First-principles data

PBEsol gives the band of the antisymmetric Si-N stretch of N bonded to two C and Si (mixed with the symmetric N-C stretch of CH3 bonded to N; one mode per cell) at the reacting site after the step O-SiMe3* + SiH(NMe2)3 → O-SiH(NMe2)2* + SiMe3(NMe2) (earlier: SiMe3(NMe2) binds at O-H and loses NMe2 as HNMe2) on α-cristobalite SiO₂(101) slab bearing 4.9 single silanols (≡Si-OH) per square nanometer of surface (computational cell 1.6 nm² in area) (remark: such values missed their lab check in r2SCAN+rVV10; the product may have lower forms; less sure, as it couples to atoms that were held) a vibrational frequency in the harmonic approximation of 689 cm⁻¹.